r2SCAN meta-GGA gives an O atom (bonded to 2 In and 1 Zn; 3.35 Å from the defect) at an O vacancy (charge +2; the missing O was bonded to 1 In, 1 Ga and 2 Zn; nearest metals Zn at 2.2 Å, In at 2.5 Å, Ga at 2.7 Å, Zn at 3.0 Å and In at 3.5 Å) in amorphous InGaZnO4 (cooled at 3 K/ps) (remark: not checked against measurements; a learned potential made the glass; includes a lasting rearrangement of the glass; without the cell's charged background, about 0.2 eV higher per unit of positive charge; with the core hole its sign may differ) an initial-state O 1s binding-energy shift (relative to its element's mean in the defect-free film) of 0.14 eV and an initial-state O 1s binding-energy shift (relative to the same atom without the defect) of 0.58 eV.

r2SCAN meta-GGA predicts that an O atom (bonded to 3 In; 2.89 Å from the defect) at an O vacancy holding two H (charge +2; as one H on metal and a hydroxyl; the missing O was bonded to 3 In and 1 Zn; nearest metals In at 2.1 Å, In at 2.1 Å, In at 2.6 Å, Zn at 2.7 Å and In at 3.6 Å) in amorphous In-Ga-Zn-O (In:Ga:Zn = 5:1:3) (remark: not checked against measurements; a learned potential made the glass; includes a lasting rearrangement of the glass; without the cell's charged background, about 0.2 eV higher per unit of positive charge; with the core hole its sign may differ) has an initial-state O 1s binding-energy shift (relative to its element's mean in the defect-free film) of -0.36 eV and an initial-state O 1s binding-energy shift (relative to the same atom without the defect) of 0.01 eV.

r2SCAN meta-GGA predicts that an O atom (bonded to 3 In and 1 Zn; to 3 In and 2 Zn without the defect; 3.23 Å from the defect) at an O vacancy holding two H (charge +2; as one H on metal and a hydroxyl; the missing O was bonded to 1 In and 3 Zn; nearest metals Zn at 1.9 Å, Zn at 2.0 Å, Zn at 2.4 Å, In at 2.6 Å and Ga at 3.1 Å) in amorphous In-Ga-Zn-O (In:Ga:Zn = 1:1:4) (remark: not checked against measurements; a learned potential made the glass; without the cell's charged background, about 0.2 eV higher per unit of positive charge; with the core hole its sign may differ) has an initial-state O 1s binding-energy shift (relative to its element's mean in the defect-free film) of -0.06 eV and an initial-state O 1s binding-energy shift (relative to the same atom without the defect) of 0.27 eV.

r2SCAN meta-GGA predicts that an O atom (bonded to 1 Ga and 2 Zn; 3.10 Å from the defect) at an O vacancy holding one H (charge +1; as H on metal; the missing O was bonded to 2 In and 2 Zn; nearest metals Zn at 1.8 Å, Zn at 1.9 Å, In at 2.0 Å, In at 2.6 Å and In at 3.7 Å) in amorphous In-Ga-Zn-O (In:Ga:Zn = 4:2:3) (remark: not checked against measurements; a learned potential made the glass; without the cell's charged background, about 0.2 eV higher per unit of positive charge; with the core hole its sign may differ) has an initial-state O 1s binding-energy shift (relative to its element's mean in the defect-free film) of -0.20 eV and an initial-state O 1s binding-energy shift (relative to the same atom without the defect) of 0.18 eV.